DFT results

amorphous InGaZnO4 cooled from the melt at 3 K/ps, In atom (with a share of the trapped electrons; neighbours O at 2.07, 2.15, 2.25 and 2.35 Å; nearest metal In at 2.80 Å; 2.66 Å from the defect) at interstitial H (charge -1; as a hydroxyl; nearest metals Ga at 2.4 Å, Ga at 2.5 Å, Zn at 2.5 Å, Ga at 2.6 Å and In at 2.7 Å) | LAK ΔSCF on r²SCAN geometries (remark: not checked against measurements; a learned potential made the glass; metals trap two of the electrons, and in HSE06 such forms are almost never as stable as charge +1; includes a lasting rearrangement of the glass; without the cell's charged background, about 0.2 eV higher per unit of positive charge) | In 3d core-level binding energy shift relative to the In average in the defect-free film -0.34 eV
model 3 of a 4H-SiC slab with SiO2-covered polar surfaces, C dangling bond (backed by three Si) (charge -1; 0.7 Å into the 4H-SiC from the interface at the C face (000-1) of 4H-SiC; nearest its centre are C at 0.0 Å, Si at 1.8 Å and Si at 1.8 Å) in a stack | PBEsol on HSE06 geometries (remark: atoms' shifts narrowly missed their lab check; one small model of the interface) | initial-state contribution to the defect-induced Si 2p binding-energy shift of an atom 3.5 Å from the defect's center -0.52 eV | initial-state contribution to the defect-induced O 1s binding-energy shift of an atom 3.5 Å from the defect's center -0.60 eV
normal spinel MgAl2O4, interstitial As atom, with the pure elements as reservoirs | HSE06 (remark: a lower state may be missing; not checked against measurements) | formation energy with the Fermi level at midgap 8.54 eV | most stable charge state with the Fermi level at midgap 3 e | formation energy E_f of the defect with charge +3 for a Fermi level at the top of the valence band -2.23 eV | formation energy E_f of the defect with charge +2 for a Fermi level at the top of the valence band 1.45 eV | formation energy E_f of the defect with charge +1 for a Fermi level at the top of the valence band 5.25 eV | formation energy E_f of the defect with charge 0 for a Fermi level at the top of the valence band 9.27 eV
amorphous SiO2 surface bearing 4.1 Si-CH3 groups per square nanometer, etch step (*O)2Si(CH3)2 + HF(g) → (*O)2SiF(CH3) + CH4(g) (HF replacing CH3), at the Si that starts bonded to O at 1.64, O at 1.65, C at 1.84 and C at 1.85 Å, whose 1.84 Å bond breaks, 1.45 nm² cell | HSE06-D3(BJ)//r²SCAN+rVV10 with a ωB97M-V cluster correction (remark: not checked against measurements; one patch of a glass that a learned potential made; one site of one small amorphous model) | adsorption energy of the pre-reaction complex (negative if exothermic) -0.37 eV
B-substituted wurtzite AlN (8.33% cation-site substitution), (0001) film at 0% biaxial strain, one quasi-random Al44B4N48 cell | r2SCAN (remark: not checked against measurements) | a lattice parameter 3.065 Å | lattice parameter c 4.913 Å
O-site N in amorphous Ga-Zn mixed oxide ([Ga]:[Zn] = 1:5), at an O site originally bonded to Zn at 1.93 Å, Zn at 1.95 Å, Zn at 1.95 Å, Zn at 2.02 Å, Fermi level at the conduction band minimum, against ½N2 and ½O2 | HISS (remark: a learned potential made the glass; not checked against measurements, and a related check on crystals missed; one site in one model) | defect formation energy E^f[X^q] for q = +1 6.90 eV | defect formation energy E^f[X^q] for q = -1 3.41 eV
wurtzite GaN, As substitutional on N neighboring an interstitial H atom, charge -1, Cs symmetry, local vibrational mode: the 2nd highest of 3 | r2SCAN | harmonic wavenumber 1352 1/cm | harmonic frequency with the defect's H replaced by D 987 1/cm
cyclo[CH(SiCl2)CHCHCHCH]* → cyclo[CH(SiCl)CHCHCHCH]* + Cl* on the Si-terminated (10-12) surface of TaSi2 | r²SCAN+rVV10//rev-vdW-DF2 (remark: the same calculation in rev-vdW-DF2 missed its lab check) | activation energy (E_a) relative to the adsorbed reactant state 0.34 eV
one Ni atom on a free-standing pristine HfS2 monolayer with the octahedral 1T structure | rev-vdW-DF2 on r²SCAN+rVV10 geometries (remark: the same calculation in r2SCAN+rVV10 missed its lab check) | depth of the deepest binding site below the free-atom energy (positive if bound) 4.44 eV | transition-state energy for penetration relative to the free atom -2.06 eV
amorphous HfO2 surface with an OH density of 6.7 nm⁻², reaction HfCl4 → HfCl3* + Cl* at a full inhibitor layer of benzenethiol (bound by PhSH + OH* → C6H5S* + H2O; 4.2 per nm²), 1.19 nm² cell | HSE06-D3(BJ)//r²SCAN+rVV10 (remark: not checked against measurements; one patch of a glass that a learned potential made) | E_TS − E(separated reactants) 0.17 eV | E_a from the adsorbed state 0.93 eV | change in transition-state energy due to the inhibitor (inhibited − uninhibited, most favorable site on each) 2.53 eV | final-state energy with products adsorbed, relative to reactants at infinite separation -0.09 eV
reaction Ru(EtCp)(dmpd)* → Ru(dmpd)* + (EtCp)* on Ru(0001) precovered with 10.1 H per nm², 1.59 nm² cell, dmpd: 2,4-dimethylpentadienyl | harmonic transition-state theory on optB88-vdW//rev-vdW-DF2 (remark: the same calculation in rev-vdW-DF2 missed its lab check on clean surfaces' barriers; the layer rearranges into a higher form than its reference, and a lower one may exist; the search may have missed a lower arrangement of the layer; DFT didn't follow the whole path; the saddle is mainly another motion than the bond's breaking; may be too fast, as any rise to the separated fragments isn't counted) | log10 of the rate constant of the forward reaction in s⁻¹ at 200 °C -4.3 | log10 of the rate constant of the forward reaction in s⁻¹ at 300 °C -1.3 | log10 of the rate constant of the forward reaction in s⁻¹ at 400 °C 0.8
interstitial Zr in amorphous W2N, relaxed from the largest voids, mean over sites | RPBE on r²SCAN geometries (remark: the same calculation in r2SCAN missed its lab check; a learned potential made the glass; single hops understate the barrier to diffusion) | activation energy of the lowest-barrier elementary jump 2.10 eV | insertion energy at the transition state of the easiest hop, with respect to bulk Zr 0.80 eV